Simulation summary

| Compound | Symmetry | System | Method | Remark | Total (electronic + ionic) dielectric constant | lab value |
|---|---|---|---|---|---|---|
| alpha-Al4SiC4 | - | ε_[11-20] = +0.75%, uniaxial | r2SCAN meta-GGA | - | 14.6 | - |
| B6Sb5P | P31m, #157 | - | r²SCAN+D3(BJ)-ATM | doubtful | 11.0 | - |
| Li2CuGaF6 | C2/m, #12 | - | PBEsol+D3(BJ) | - | 11.0 | - |
| CsHF | C2/m | -0.75% uniaxial strain along [100] | r2SCAN meta-GGA | - | 5.5 | - |
| RbY2TlTe4 | P-6m2 | - | DFT (PBEsol) | - | 15.9 | - |
| LiLuTe2 | P3m1, #156 | - | DFT (PBEsol) | - | 14.0 | - |
| MgHgS2 | R3m, #160 | - | DFT (PBEsol) | doubtful | 12.4 | - |
| K2HgSe2 | I4/mmm, #139 | - | DFT (PBEsol) | - | 6.4 | - |
| Na2PdO3 | C2/m, #12 | - | r2SCAN meta-GGA | - | 10.4 | - |
| BeHg2MgTe4 | I-4, #82 | - | DFT (PBEsol) | doubtful | 14.9 | - |
| Cs2RbBr3 | P-3m1, #164 | - | DFT (PBEsol) | - | 5.6 | - |
| LaAuSe2 | C2/m, #12 | biaxially strained by -2% in the (001) plane | r2SCAN meta-GGA | - | 13.9 | - |
| AgInGa4S4Se4 | P-42m, #111 | - | DFT (PBEsol) | doubtful | 11.4 | - |
| Sr2GeSiN4 | I-4, #82 | lattice parameters set to Ca2GeSiN4 values | r2SCAN meta-GGA | - | 11.6 | - |
| Rb2CdF2Cl2 | I4/mmm | - | DFT (PBEsol) | - | 7.2 | - |
| SrLaAgSe3 | Cmcm, #63 | - | DFT (PBEsol) | - | 16.5 | - |
| CaH4O2BrCl | Imm2, #44 | - | DFT (PBEsol) | - | 4.5 | - |
| PbLaO2F | P21/m, #11 | - | DFT (PBEsol) | - | 13.1 | - |
| CsLuS2O8 | P-3m1, #164 | - | DFT (PBEsol) | - | 7.0 | - |
| CdInGaSe2Te2 | C2, #5 | at 1 gigapascals | r2SCAN meta-GGA | - | 10.7 | - |
| Cs3Rb5S4 | Pm, #6 | - | r2SCAN meta-GGA | - | 9.0 | - |
| NaRhS2 | P-3m1, #164 | ε_[11-20] = +2%, uniaxial | r²SCAN+D3(BJ)-ATM | - | 11.9 | - |
| SrSiN2 | Cmce, #64 | - | DFT (PBEsol) | - | 16.3 | - |
| Sr4SbTe2Cl | I4/mmm, #139 | biaxially strained by -1.2% in the (100) plane | DFT (PBEsol) | doubtful | 18.5 | - |
| RbNaS | P4/nmm, #129 | - | DFT (PBEsol) | - | 8.7 | - |
| In3Al2P5 | I-4m2, #119 | - | DFT (PBEsol) | doubtful | 12.6 | - |
| Ba2InO3F | P4/nmm, #129 | biaxially strained by +2% in the (001) plane | r2SCAN meta-GGA | - | 24.7 | - |
| Sr2AlTaO6 | Fm-3m, #225 | lattice parameters set to Ba2AlTaO6 values | SG4 | - | 35.5 | unstrained Sr2AlTaO6 (Fm-3m): static permittivity 12 |
| Li2TaNbO4 | P-3m1, #164 | 2/2 SL | DFT (PBEsol) | - | 14.2 | - |
| GaPOS3 | P1, #1 | +2.4% strain along [001], no Poisson relaxation | DFT (PBEsol) | - | 7.8 | - |
| wurtzite GaP | - | - | DFT (PBEsol) | doubtful | 12.3 | GaP (cubic, F-43m): static permittivity 11.1 |
| Ba2LuO3Br | P4/nmm | - | r²SCAN+D3(BJ) | - | 22.1 | - |